At the PBEsol level, a (0001) slab of Co2Pd3CuZn6 [P-3m1] shows a work function of 4.6 eV. According to r2SCAN, a (041) slab of HfZn3 [Cmcm] has a surface energy of 1.6 J m-2. At the r2SCAN level, Mo3GaC2 [P-6m2] (no spin) shows an enthalpy of formation of -0.1 eV/atom. According to r2SCAN, V2CuSn [C2/m] has a net spin moment of 0.0 Bohr magnetons per atom. At the r2SCAN+rVV10 level, TiPt3Sb5 [P1] shows a theoretical density of 10.47 g/cm³, an E_hull (compound itself excluded from the hull) of 121 meV/atom, a cohesion energy of 4.66 eV/atom and a density of states at the Fermi level of 0.12 per eV per atom. According to r2SCAN, ScBO3 [Cmcm] has an enthalpy of formation of -3.2 eV/atom. At the r2SCAN level, Mg3SeO6 [R-3] shows a G of 89 GPa and a Young's modulus of 222 GPa. At the r2SCAN level, Lu2BeO4 [C2/m] shows a net spin moment of 0.0 Bohr magnetons per atom.